First-principles data

When KLuIn2Br6 (R3) is calculated with HISS+SOC, the theoretical bandgap energy is 4.45 eV.
When BaMoO4 (barium molybdate) (P2_1/m, #11) is calculated with hybrid DFT (HSE06), the theoretical bandgap energy is 5.78 eV. As measured, BaMoO4 (scheelite, I41/a) has an optical gap of 4.3 eV (powder, solid-state synthesis at 900 C, crystallite size 154 nm, UV-Vis absorption).